Calculated properties

Measurements on GeO2 (P42/mnm) find a density of 6.239 g/cm³ (α, tetragonal, 293 K) and a cohesive energy of 340.9 kcal/mol (rutile). With r²SCAN, we obtain for rutile GeO2 (P42/mnm) a density ρ of 6.22 g cm⁻³, an E_hull (compound itself excluded from the hull) of -472 meV/atom and an atomization energy per atom of 5.00 eV/atom.
Calculations on orthorhombic zirconium monogermanide (ZrGe) (Cmcm) (nonmagnetic calculation) with r²SCAN yield a density ρ of 7.25 g cm⁻³, an atomization energy per atom of 5.65 eV/atom and an electronic density of states at the Fermi level N(EF) of 0.293 per eV per atom.
With r²SCAN, we obtain for rhombohedral La2Pd5Ge2 (R-3m) a density ρ of 9.22 g cm⁻³, an E_hull (compound itself excluded from the hull) of 156 meV/atom, an atomization energy per atom of 4.73 eV/atom and an electronic density of states at the Fermi level N(EF) of 0.67 per eV per atom.
With r²SCAN, we obtain for CaLaNi2Pb2 (P-3m1) a density ρ of 8.51 g cm⁻³, an E_hull (compound itself excluded from the hull) of 142 meV/atom, an atomization energy per atom of 3.86 eV/atom and an electronic density of states at the Fermi level N(EF) of 0.57 per eV per atom.
Experimentally, PtO (P42/mmc) has a density of 14.1 g/cm³ (tetragonal, 298 K). Calculations on PtS-type platinous oxide with r²SCAN yield a density ρ of 13.60 g cm⁻³, an E_hull (compound itself excluded from the hull) of 103 meV/atom, an atomization energy per atom of 4.63 eV/atom and an electronic density of states at the Fermi level N(EF) of 0.13 per eV per atom.
With r²SCAN, we obtain for cubic WSi15C16 (I-43m) a density ρ of 3.91 g cm⁻³, an E_hull (compound itself excluded from the hull) of 132 meV/atom and an atomization energy per atom of 6.40 eV/atom.
With r²SCAN, we obtain for orthorhombic Ho6CoTe2 (Amm2) a density ρ of 9.30 g cm⁻³, an E_hull (compound itself excluded from the hull) of 18 meV/atom and an electronic density of states at the Fermi level N(EF) of 0.78 per eV per atom.
With r²SCAN, we obtain for trigonal Au4ZnIn2Sn3 (P3m1) a density ρ of 10.52 g cm⁻³, an E_hull (compound itself excluded from the hull) of 88 meV/atom, an atomization energy per atom of 3.08 eV/atom and an electronic density of states at the Fermi level N(EF) of 0.35 per eV per atom.
Experimentally, CoO2H (R-3m) has a density of 4.92 g/cm³ (NaHF2 type, X-ray density, X-ray powder diffraction). Calculations on heterogenite (cobalt(III) oxyhydroxide) (R-3m) with r²SCAN yield a density ρ of 5.03 g cm⁻³, an E_hull (compound itself excluded from the hull) of 8 meV/atom and an atomization energy per atom of 4.40 eV/atom.
With r²SCAN, we obtain for cubic YIrSi (P213) a density ρ of 8.55 g cm⁻³, an E_hull (compound itself excluded from the hull) of 63 meV/atom, an atomization energy per atom of 6.38 eV/atom and an electronic density of states at the Fermi level N(EF) of 0.24 per eV per atom.
With r2SCAN+rVV10, we obtain for Ag2CdSiTeSe3 (Cm) a density ρ of 5.64 g cm⁻³, an E_hull (compound itself excluded from the hull) of 62 meV/atom and an atomization energy per atom of 3.23 eV/atom.
With r²SCAN, we obtain for tetragonal ZrAu4 (I4/m) a density ρ of 16.20 g cm⁻³, an E_hull (compound itself excluded from the hull) of 14 meV/atom, an atomization energy per atom of 4.29 eV/atom and an electronic density of states at the Fermi level N(EF) of 0.30 per eV per atom.
Calculations on hexagonal ThRhAl (P-62m) with r²SCAN yield a density ρ of 9.75 g cm⁻³, an E_hull (compound itself excluded from the hull) of -63 meV/atom, an atomization energy per atom of 5.93 eV/atom and an electronic density of states at the Fermi level N(EF) of 0.55 per eV per atom.
Calculations on Ge2Te3 (R-3m) with r2SCAN+rVV10 yield a density ρ of 6.36 g cm⁻³, an E_hull (compound itself excluded from the hull) of 47 meV/atom, an atomization energy per atom of 3.13 eV/atom and an electronic density of states at the Fermi level N(EF) of 0.52 per eV per atom.
In experiments on CuInGeS4 (tetragonal), the density is 4.02 g/cm³ (directly measured density). With r2SCAN+rVV10, we obtain for CuInGeS4 (I-4) a density ρ of 4.11 g cm⁻³, an E_hull (compound itself excluded from the hull) of 2 meV/atom and an atomization energy per atom of 3.85 eV/atom.
Calculations on tetragonal TiWRe (I4mm) with r2SCAN+rVV10 yield a density ρ of 15.16 g cm⁻³, an E_hull (compound itself excluded from the hull) of 32 meV/atom, an atomization energy per atom of 7.43 eV/atom and an electronic density of states at the Fermi level N(EF) of 0.40 per eV per atom.
With r²SCAN, we obtain for Hf3BN2 (Cmcm) a density ρ of 13.23 g cm⁻³, an E_hull (compound itself excluded from the hull) of 48 meV/atom, an atomization energy per atom of 7.34 eV/atom and an electronic density of states at the Fermi level N(EF) of 0.28 per eV per atom.
With r2SCAN+rVV10, we obtain for orthorhombic Ca2Ir2Ga (Immm) a density ρ of 8.81 g cm⁻³, an E_hull (compound itself excluded from the hull) of -17 meV/atom, an atomization energy per atom of 5.13 eV/atom and an electronic density of states at the Fermi level N(EF) of 0.33 per eV per atom.
With r²SCAN, we obtain for tetragonal Mg7In5 (P4/mmm) a density ρ of 4.56 g cm⁻³, an E_hull (compound itself excluded from the hull) of 11 meV/atom, an atomization energy per atom of 2.12 eV/atom and an electronic density of states at the Fermi level N(EF) of 0.38 per eV per atom.
With r²SCAN, we obtain for Mg6HfO8 (Fm-3m) a density ρ of 4.79 g cm⁻³, an E_hull (compound itself excluded from the hull) of 120 meV/atom and an atomization energy per atom of 5.64 eV/atom.
With r2SCAN+rVV10, we obtain for Ta5S2 (I4/mmm) a density ρ of 13.54 g cm⁻³, an E_hull (compound itself excluded from the hull) of 36 meV/atom, an atomization energy per atom of 7.44 eV/atom and an electronic density of states at the Fermi level N(EF) of 0.40 per eV per atom.
Calculations on orthorhombic Ce2Ni2Zn (Immm) with r²SCAN yield a density ρ of 8.24 g cm⁻³, an E_hull (compound itself excluded from the hull) of 72 meV/atom, an atomization energy per atom of 4.06 eV/atom and an electronic density of states at the Fermi level N(EF) of 1.26 per eV per atom.
With r²SCAN, we obtain for orthorhombic VCoGe (Pnma) a density ρ of 7.78 g cm⁻³, an E_hull (compound itself excluded from the hull) of 98 meV/atom, an atomization energy per atom of 4.69 eV/atom and an electronic density of states at the Fermi level N(EF) of 0.24 per eV per atom.
Experimentally, MgB7 (Imma) has a density of 2.59 g/cm³ (MgAlB14 type, powder). Calculations on orthorhombic magnesium heptaboride (MgB7) (Imma) with r²SCAN yield a density ρ of 2.64 g cm⁻³, an E_hull (compound itself excluded from the hull) of -30 meV/atom and an atomization energy per atom of 5.79 eV/atom.